Computed values

HSE06 ΔSCF on r2SCAN+rVV10 geometries run on OH-terminated α-cristobalite SiO2(101) bearing 4.9 single Si–OH groups per square nanometer, C atom (in a molecule with no bond to the surface; bonded to 3 H and N; one of 3 alike) of intact adsorbed AlH3(NMe3), coverage = 0.61/nm2 (remark: its lab check passed, but had no case like this) finished: C 1s BE (vs. E_vac of the adsorbate-free surface, one-point calibration to experiment) = 292.13 eV
PBEsol ΔSCF on r2SCAN+rVV10 geometries run on fluorinated monoclinic HfO2(-111) surface (18.3 F/nm²), C atom (bonded to 2 H, O and C; C-O 1.47 Å, C-C 1.50 Å; one of 3 alike) of intact adsorbed Si(OEt)4, coverage = 0.76/nm2 (remark: its lab check passed, but had no case like this; the surface is metastable, as it has a lower form; a bond of the surface opens) finished: C 1s BE (vs. E_vac of the adsorbate-free surface, one-point calibration to experiment) = 293.37 eV